Simulation summary

Formula  Space group  System  Method  Remark  Result
delafossite silver aluminate  R-3m, no. 166  +1.5% uniaxial strain along [11-20]  SevenNet-l3i5 (machine-learned potential)  -  energy relative to the unstrained cell 1.861 meV/atom; uniaxial stress, positive in tension 3.433 GPa
NiZr<sub>2</sub>S<sub>4</sub>  Cm, no. 8  -3% uniaxial strain along [010]  DFT (PBEsol)  -  energy relative to the unstrained cell 8.294 meV/atom; uniaxial stress, positive in tension -4.763 GPa
ordered Si<sub>0.5</sub>Sn<sub>0.5</sub>  P-3m1, no. 164  -2% uniaxial strain along [11-20]  hybrid DFT (HSE06)  -  energy relative to the unstrained cell 4.036 meV/atom; uniaxial stress, positive in tension -2.399 GPa
Ga<sub>5</sub>InP<sub>2</sub>Sb<sub>4</sub>  P3m1, no. 156  +1.5% biaxial strain in the (0001) plane  DFT (r2SCAN)  -  energy relative to the unstrained cell 4.546 meV/atom; mean in-plane stress, positive in tension 1.825 GPa
CuFeNiCo  Pmm2, no. 25  +3% biaxial strain in the (001) plane  CHGNet 0.3.0 (machine-learned potential)  -  energy relative to the unstrained cell 9.991 meV/atom; mean in-plane stress, positive in tension 4.750 GPa
CSi<sub>5</sub>  C222, no. 21  +4.5% biaxial strain in the (010) plane  PET-OMat-S (machine-learned potential)  -  energy relative to the unstrained cell 33.07 meV/atom; mean in-plane stress, positive in tension 7.041 GPa
NiIn5  I4/mcm  -0.75% biaxial strain in the (001) plane  PET-OMat-S (machine-learned potential)  -  energy relative to the unstrained cell 0.504 meV/atom; mean in-plane stress, positive in tension -0.479 GPa
Zn<sub>2</sub>Hg<sub>3</sub>Mg<sub>2</sub>Te<sub>7</sub>  R3m, no. 160  -2.25% biaxial strain in the (10-10) plane, other dimensions held  DFT (PBEsol)  -  energy relative to the unstrained cell 10.61 meV/atom; mean in-plane stress, positive in tension -2.403 GPa
Ta2SnO6  C2/m  -1.6% biaxial strain in the (001) plane  MACE-MPA-0 (machine-learned potential)  -  energy relative to the unstrained cell 5.009 meV/atom; mean in-plane stress, positive in tension -3.378 GPa
Co<sub>4</sub>Ir  C2/m, no. 12  -2.4% uniaxial strain along [100], other dimensions held  PET-OMat-S (machine-learned potential)  -  energy relative to the unstrained cell 7.315 meV/atom; uniaxial stress, positive in tension -8.356 GPa
C4N5Se3  P-1  +2% biaxial strain in the (001) plane  r2SCAN+D3(BJ)  -  energy relative to the unstrained cell 1.542 meV/atom; mean in-plane stress, positive in tension 0.763 GPa
cubic double perovskite strontium aluminum tantalate  -  +2% uniaxial strain along [110], other dimensions held  SevenNet-l3i5 (machine-learned potential)  -  energy relative to the unstrained cell 4.605 meV/atom; uniaxial stress, positive in tension 5.958 GPa
Sn<sub>2</sub>InCuO<sub>6</sub>  R3, no. 146  -1% uniaxial strain along [11-20]  MACE-MPA-0 (machine-learned potential)  -  energy relative to the unstrained cell 0.660 meV/atom; uniaxial stress, positive in tension -1.639 GPa
TiCoPtAl  F-43m  +2.4% uniaxial strain along [001]  r2SCAN+rVV10  doubtful  energy relative to the unstrained cell 3.404 meV/atom; uniaxial stress, positive in tension 3.332 GPa
scheelite SrWO4  I41/a  +3% uniaxial strain along [110], other dimensions held  optB88-vdW  -  energy relative to the unstrained cell 5.347 meV/atom; uniaxial stress, positive in tension 3.605 GPa
Zn<sub>3</sub>HgS<sub>3</sub>Te  R3m, no. 160  +1.6% biaxial strain in the (0001) plane  N12  -  energy relative to the unstrained cell 3.309 meV/atom; mean in-plane stress, positive in tension 1.654 GPa
Hf<sub>2</sub>Ge  I4/mcm, no. 140  +0.8% biaxial strain in the (110) plane  SevenNet-l3i5 (machine-learned potential)  -  energy relative to the unstrained cell 1.878 meV/atom; mean in-plane stress, positive in tension 1.899 GPa
Sn<sub>4</sub>Si<sub>7</sub>C  Pm, no. 6  -1% biaxial strain in the (010) plane  PET-OMAD-S (machine-learned potential)  -  energy relative to the unstrained cell 1.841 meV/atom; mean in-plane stress, positive in tension -1.350 GPa
Al4GaN4As  I-4m2  +3% uniaxial strain along [001], other dimensions held  PET-MAD-S 1.6 (machine-learned potential)  -  energy relative to the unstrained cell 8.263 meV/atom; uniaxial stress, positive in tension 6.875 GPa
palladium monotelluride (PdTe)  Fm-3m, no. 225  +1.5% biaxial strain in the (001) plane  PET-OMat-S (machine-learned potential)  -  energy relative to the unstrained cell 6.047 meV/atom; mean in-plane stress, positive in tension 2.703 GPa
Sn<sub>2</sub>MgSrSe<sub>4</sub>  Cmmm, no. 65  +3% biaxial strain in the (100) plane  DFT (LDA)  -  energy relative to the unstrained cell 14.28 meV/atom; mean in-plane stress, positive in tension 2.805 GPa
SnPb<sub>3</sub>Se<sub>2</sub>Te<sub>2</sub>  P4/mmm, no. 123  +1.5% uniaxial strain along [110], other dimensions held  DFT (r2SCAN)  -  energy relative to the unstrained cell 2.544 meV/atom; uniaxial stress, positive in tension 1.688 GPa
indium(III) oxide (In<sub>2</sub>O<sub>3</sub>)  Cmc2<sub>1</sub>, no. 36  +3% biaxial strain in the (001) plane, other dimensions held  DFT (PBEsol)  -  energy relative to the unstrained cell 13.47 meV/atom; mean in-plane stress, positive in tension 3.642 GPa
Si<sub>2</sub>CGe  Pmc2<sub>1</sub>, no. 26  -0.5% biaxial strain in the (100) plane  CHGNet 0.3.0 (machine-learned potential)  doubtful: it relaxed to a cell whose proportions differ from the given one's by over 8%  energy relative to the unstrained cell 0.482 meV/atom; mean in-plane stress, positive in tension -0.835 GPa